Task: estimate the transition-state theory on optB88-vdW//r2SCAN+rVV10 result for the reaction Ru(tmm)(CO)3 → Ru(tmm)(CO)2* + CO (Ru(tmm)(CO)3 = tricarbonyl(trimethylenemethane)ruthenium) at a full inhibitor layer of 3-hexyne (bound by hexyne → C6H10*; 0.6 per nm²) on OH-terminated disordered RuO2 layer on Ru(0001) at 3.8 OH/nm², modelling native ruthenium oxide (1.57 nm² periodic slab, gas held at 10 Pa) (remark: not checked against measurements; a spectator ligand has slipped on or left its metal; from a constrained structure, not a true saddle; its electronic state is in doubt; one patch of a glass that a learned potential made; the true top may be higher; with estimated vibrations).
Answer: log10 of the rate constant of the reaction from the adsorbed state in s⁻¹ (250 °C) -0.7 and log10 of the reaction probability per collision (250 °C) -9.1